First-principles data

Formula  Space group  Case  Functional  Remark  Result
ZrPdTe4  P-3m1  -  DFT (r2SCAN)  -  DOS within ~0.4 eV of EF 0.376 states/eV per atom
spinel V2ZnO4  -  Pt(V) defect, 1 in 8  BEEF-vdW  not the ground state  DOS within ~0.4 eV of EF 0.559 states/eV per atom; spin polarization around the Fermi energy 72.27 %; total spin moment ms of the cell 13.98 μ_B; highest spin magnetic moment among all atomic sites 1.834 μ_B
IrSn  P-3m1  Ta substituting for Sn, 1 in 18  MS-B86bl  -  DOS within ~0.4 eV of EF 0.415 states/eV per atom
Zn4NbTi  F-43m, no. 216  Cu(Zn) defect, 1 in 16  DFT (PBEsol)  doubtful: the cells may be in different spin or electronic states, so their differences needn't come from the stated change  DOS within ~0.4 eV of EF 0.934 states/eV per atom
Zr2Sn  Pnma  -  SG4  -  DOS within ~0.4 eV of EF 0.884 states/eV per atom
Hf4SiN3  P63/mmc, no. 194  S(N) defect (site 1 of 2), 1 in 18  HISS  doubtful: the k-mesh, or the interpolation on it, may be too coarse  DOS within ~0.4 eV of EF 0.297 states/eV per atom
Sc4TiN5  I4/mmm  -  SCAN+rVV10  -  DOS within ~0.4 eV of EF 0.155 states/eV per atom
Cu3AsS4  P-43m  Fe substituting for As, 1 in 4  DFT (PBEsol)  -  DOS within ~0.4 eV of EF 0.461 states/eV per atom; spin polarization around the Fermi energy 8.31 %; total spin moment ms of the cell 2.787 μ_B; highest spin magnetic moment among all atomic sites 2.496 μ_B
CuAuCaGe2  I-4m2, no. 119  neutral Va(Au) defect, 25-atom cell  r²SCAN-L  -  DOS within ~0.4 eV of EF 0.380 states/eV per atom
HfTi3CN3  Amm2, no. 38  Zr(Ti) defect (next to 1 C and 5 N), 16.7% Zr  DFT (LDA)  -  DOS within ~0.4 eV of EF 0.353 states/eV per atom
Zr3HfCN3  P4mm, no. 99  Pb(Zr) defect (next to 6 N), 1 in 12  OFR2  -  DOS within ~0.4 eV of EF 0.278 states/eV per atom
Al12Ga3Zn  P4/mmm, no. 123  neutral Va(Al) defect (site 4 of 5), 32-atom cell  DFT (r2SCAN)  -  DOS within ~0.4 eV of EF 0.381 states/eV per atom
Co4RhTa  F-43m, no. 216  Sc(Ta) defect, 1 in 4  hybrid DFT (HSE06)  doubtful: the cells may be in different spin or electronic states, so their differences needn't come from the stated change  DOS within ~0.4 eV of EF 0.320 states/eV per atom; spin polarization around the Fermi energy -24.09 %; total spin moment ms of the cell 33.84 μ_B; highest spin magnetic moment among all atomic sites 2.195 μ_B
MnCo2Sn  P4/mmm  neutral Sn vacancy, 32-atom cell  DFT (PBEsol)  -  DOS within ~0.4 eV of EF 0.867 states/eV per atom; spin polarization around the Fermi energy 15.13 %; total spin moment ms of the cell 37 μ_B; highest spin magnetic moment among all atomic sites 3.146 μ_B
GaTa4Te4S4  F-43m, no. 216  -  hybrid DFT (HSE06)  -  DOS within ~0.4 eV of EF 0.582 states/eV per atom
PdAgSn4  P4/mmm  Pb substituting for Sn, 1 in 16  DFT (LDA)  doubtful  DOS within ~0.4 eV of EF 0.469 states/eV per atom
Ge6Si5C  Pm, no. 6  Al(Si) defect (site 2 of 5), 1 in 10  GFN1-xTB (tight binding)  -  DOS within ~0.4 eV of EF 0.201 states/eV per atom
ZnAu4PdMg2  P4/mmm, no. 123  -  DFT (LDA)  -  DOS within ~0.4 eV of EF 0.308 states/eV per atom
AlSc2Y  P4mm, no. 99  -  hybrid DFT (HSE06)  -  DOS within ~0.4 eV of EF 0.931 states/eV per atom
ScTeSe  Cmcm, no. 63  P(Te) defect, 25% P  hybrid DFT (HSE06)  -  DOS within ~0.4 eV of EF 0.112 states/eV per atom
HfCo8  I4/mmm  Ni substituting for Co (next to 10 Co and 2 Hf), 1 in 24  DFT (r2SCAN)  -  DOS within ~0.4 eV of EF 0.809 states/eV per atom; spin polarization around the Fermi energy -68.53 %; total spin moment ms of the cell 36.36 μ_B; highest spin magnetic moment among all atomic sites 1.802 μ_B
Ni2Ca  P63/mmc, no. 194  -  hybrid DFT (HSE06)  doubtful: the average over energy may be far from the value at the Fermi level itself, and can even change the other way  DOS within ~0.4 eV of EF 0.356 states/eV per atom
TaB2 (tantalum diboride)  P-3m1, no. 164  -  hybrid DFT (HSE06)  -  DOS within ~0.4 eV of EF 0.290 states/eV per atom
Ga2Zn6SrBa5  P1, no. 1  middle pair  DFT (r2SCAN)  -  DOS within ~0.4 eV of EF 0.774 states/eV per atom; pair interaction energy (negative = attractive) 0.000 eV